{"compound": "orthorhombic CsMg2Zn2As3", "space_group": "No. 47", "method": "PBEsol", "wavenumber of the lowest-lying optical phonon at the Brillouin zone centre (negative if imaginary) [cm⁻¹]": 44.83}